{"compound": "NaTi5O4", "space_group": "P-3m1, no. 164", "system": "rich: Na", "method": "r²SCAN+rVV10", "surface formation energy of the most favourable termination of the easiest face at the Na-rich extreme [J/m²]": 1.16}